Simulation summary

Task: estimate the HSE12 result for a (0001)-oriented hexagonal Ru4Rh3 surface [P6_3/m] (10.7-Å-thick slab) (remark: doubtful: it includes the strain energy of another functional's geometry).
Answer: γ_surf 2.80 J/m^2

Q: What does DFT (PBEsol) give for the (010) surface of Bi2S2Se [Immm] (11.1 Å film)?
A: The γ_surf is 0.19 J/m^2.

Q: What does r2SCAN meta-GGA give for a (110)-oriented triclinic Au3Ge2 surface [P-1] (8.9-Å-thick slab) (remark: doubtful: it includes the strain energy of another functional's geometry)?
A: The γ_surf is 0.56 J/m^2.

Q: What does r2SCAN meta-GGA give for a (110)-oriented tetragonal WMn2Ga surface [P4/mmm] (8.4-Å-thick slab) (remark: doubtful)?
A: The γ_surf is 1.87 J/m^2.

Q: What does r2SCAN meta-GGA give for a (11-20)-oriented rhombohedral KIrSe2 surface [R-3m] (5.8-Å-thick slab)?
A: The γ_surf is 0.82 J/m^2.

Task: estimate the r2SCAN+D4 result for a (100)-oriented tetragonal Rb3AuI2 surface [I4/mmm] (7.6-Å-thick slab).
Answer: γ_surf 0.22 J/m^2

Q: What does EAM (force field) give for the (110) surface of Au2Al [Fm-3m] (4.2 Å film)?
A: The γ_surf is 0.67 J/m^2.

Q: What does DFT (PBEsol) give for a (001)-oriented monoclinic AuAsTe surface [C2/m] (13.1-Å-thick slab)?
A: The γ_surf is 0.28 J/m^2.

Q: What does MS-B86bl give for a (100)-oriented tetragonal CaScTaIr2 surface [I-4m2] (4.3-Å-thick slab) (remark: doubtful: it includes the strain energy of another functional's geometry)?
A: The γ_surf is 1.46 J/m^2.

Task: estimate the DFT (PBEsol) result for a (11-20)-oriented rhombohedral Ti2GaN surface [R3m] (5.9-Å-thick slab).
Answer: γ_surf 2.33 J/m^2

Task: estimate the PET-OMat-S (machine-learned potential) result for a (100)-oriented tetragonal SrMg2InGe surface [I4mm] (6.8-Å-thick slab).
Answer: γ_surf 0.73 J/m^2

Q: What does r2SCAN meta-GGA give for a (100)-oriented tetragonal NbRuNiAl surface [I-4m2] (4.0-Å-thick slab)?
A: The γ_surf is 2.32 J/m^2.